{"formula": "LuAl2", "sg": "Fd-3m, No. 227", "case": "Lu_Al–Al_i complex, most stable of the geometries considered", "xc": "RPBE + dilute-defect thermodynamics with r²SCAN vibrations", "remark": "not checked against measurements", "log10 of the equilibrium concentration per lattice site at 400 °C (stoichiometric crystal)": -29.6, "log10 of the equilibrium concentration per lattice site at 400 °C (0.2 at.% excess Al)": -34.3, "log10 of the equilibrium concentration per lattice site at 400 °C (0.2 at.% excess Lu)": -24.9}